Computed values

Task: estimate the r2SCAN+rVV10 result for β-Si3N4(0001) with 6.0 F and 6.0 NH per nm², after adsorbing 4.0 HF per nm² (1.50 nm² cell) (remark: a rebuilt layer, which a real surface needn't reach; from a provisional projection).
Answer: ⟨ICOHP⟩ of H–N bonds, added H bound to 1 N -8.96 eV and ICOBI bond index of the H–N bonds, averaged over added H with N coordination number 1 0.84